First-principles data

the gas-phase dissociative electron attachment e⁻ + YH(vinyl)2 → YH(vinyl) + C2H3⁻ / PBE0-D3(BJ)//ωB97X-D3(BJ) (remark: not checked against measurements) / thermochemical threshold Eth(0 K): 2.88 eV
gas-phase dissociative ionization e⁻ + AlMe(NHMe) → Al(NHMe) + CH3⁺ + 2 e⁻ / r²SCAN-D4//ωB97X-D3(BJ) (remark: not checked against measurements) / thermochemical threshold Eth(0 K): 11.95 eV
gas-phase dissociative ionization e⁻ + PhCF3 → C7H5F2⁺ (SMILES F[C](F)c1ccccc1) + F + 2 e⁻, parent molecule: trifluoromethylbenzene / B2GP-PLYP-D3(BJ)//ωB97X-D3(BJ) (remark: this method's mean absolute error is over its lab check's limit) / thermochemical threshold Eth(0 K): 11.85 eV
RuBr(CO)2⁻ + CO⁺ ion-pair channel of gas-phase RuBr(CO)3 under electron impact / ωB97M-V//ωB97X-D3(BJ) (remark: not checked against measurements; unsure, as CCSD(T) disagrees) / thermochemical threshold Eth(0 K): 12.87 eV